amorphous SiO2 with 4.1×10¹⁴ OH/cm², reaction O-H* + Hf(NO3)4 → O-Hf(NO3)3* + HNO3 at a full inhibitor layer of bis(dimethylamino)dimethylsilane (bound by SiMe2(NMe2)2 + H* → SiC4H12N* + C2H7N; 2.1 per nm²), less one molecule per cell,, slab cell with a surface area of 1.45 nm² | r2SCAN+rVV10 (remark: not checked against measurements; one patch of a glass that a learned potential made; the reference layer relaxed to a lower form; the slab has a lower form) | E_TS relative to the separated reactants -0.60 eV | E_TS − E_IS, with the adsorbed state as initial state (IS) 0.31 eV | ΔE_TS = E_TS(with inhibitor) − E_TS(without inhibitor), best site on each surface -0.11 eV | ΔE_rxn (separated reactants → adsorbed products) -0.60 eV | overall reaction energy, separated reactants to separated products 0.04 eV